According to DFT (PBE), Eu₃Al₂F₁₂ (P-3, no. 147) has a formation energy of -3.62 eV per atom.

According to DFT (r2SCAN), SrMnOS (P6₃mc, no. 186) has a density of 4.00 g/cm³, an energy above competing phases of 15 meV/atom and a cohesive energy of 4.87 eV/atom.

At the r2SCAN+U level, Co₃PdF₁₂ (P-1, no. 2) shows a largest atomic moment of 3.10 μB, a magnetisation of 0.18 T and a lead of parallel spins over the best other order of -75 meV per magnetic atom.

At the DFT (r2SCAN) level, NaV₂HO₂ (P-3m1, no. 164) shows a formation energy of -1.68 eV per atom.

According to r2SCAN+U, CdHfF₆ (R-3, no. 148) has a density of 4.99 g/cm³ and an energy above competing phases of 22 meV/atom.

According to DFT (PBE), ReB₄ (P6₃/mmc, no. 194) has a net magnetic moment of 0.00 μB per atom.

According to DFT (PBE), V2O(PO4) (Fddd) has a volume of 11.4 Å³ per atom.

According to DFT (r2SCAN), Ca4Ga3 (P4/mmm) (element: Li) has a mean binding energy of Li in the voids of 0.46 eV per atom, a mean voltage on filling with Li of 0.46 V, a swelling on filling with Li of 2.7 %, an energy above rivals once filled with Li of 24 meV per atom and a size of the change of volume for each Li atom added of 5.2 Å³.

At the DFT (r2SCAN) level, RbHgCl3 (P4/mbm) shows a density of 4.51 g/cm³, an energy above competing phases of 27 meV/atom and a cohesive energy of 2.41 eV/atom.

At the r2SCAN+D4 level, Y₂BiSe₃I₃ (Pmmn, no. 59) shows a density of 5.09 g/cm³ and an energy above competing phases of 16 meV/atom.

According to DFT (r2SCAN), Hf3Ti5Ga2Al2 (P-3m1) has a largest atomic moment of 1.30 μB, a magnetisation of 0.00 T, a size of the spin polarisation at Fermi level of 0.0 % and a lead of parallel spins over the best other order of -9 meV per magnetic atom.

According to DFT (r2SCAN), SrRuRhAs₂ (I-4m2, no. 119) has a formation energy of -0.86 eV per atom.

According to hybrid DFT (HSE06), KCoO₂ (I-42d, no. 122) has a calculated least direct gap of 2.81 eV and a density of 3.59 g/cm³. Experimentally, KCoO2 (tetragonal, P4/nmm) has a density of 3.65 g/cm³ (powder, directly measured, not X-ray density).

At the DFT (r2SCAN) level, TlBa₂BiTe₄ (C2/m, no. 12) shows a density of 6.26 g/cm³ and an energy above competing phases of 79 meV/atom.

At the DFT (r2SCAN) level, U2ReOs (Pmm2) shows a density of 19.51 g/cm³, a cohesive energy of 6.63 eV/atom and a states at Fermi level of 0.887 per eV per atom.

At the DFT (r2SCAN) level, NaInSn₂ (P2₁2₁2₁, no. 19) shows a formation energy of -0.22 eV per atom.

According to r2SCAN+rVV10, La₂CdTe₄ (I-42d, no. 122) has a formation energy of -1.39 eV per atom.

At the r2SCAN+U level, MnTcI₂Cl₄ (C2, no. 5) shows a calculated band gap of 1.22 eV.

According to DFT (r2SCAN), CsSn6 (Fm-3) has a calculated least direct gap of 1.30 eV.

According to DFT (r2SCAN), BaMnSbF (P4/nmm) has a volume of 24.7 Å³ per atom.

According to r2SCAN+rVV10, Cs₂AgVCl₆ (P-3m1, no. 164) has a calculated band gap of 0.73 eV.

At the r2SCANh level, SrCdO2 (R-3m) shows a formation energy of -1.93 eV per atom.

At the DFT (r2SCAN) level, NiPd₂Au (P4/mmm, no. 123) shows a density of 13.24 g/cm³, an energy above competing phases of 76 meV/atom, a cohesive energy of 4.06 eV/atom and a states at Fermi level of 0.75 per eV per atom.

At the r2SCAN+U+rVV10 level, fairfieldite (Ca₂Mn(PO₄)₂·2H₂O) shows a volume of 10.0 Å³ per atom.